Task: estimate the DFT-HSE06 result for Sn<sub>2</sub>TiTe<sub>5</sub>Se in Cm (remark: doubtful: it includes the strain energy of another functional's geometry).
Answer: mixing enthalpy with respect to P-31m Sn<sub>2</sub>TiSe<sub>6</sub> and P-31m Sn<sub>2</sub>TiTe<sub>6</sub> -0.102 meV per atom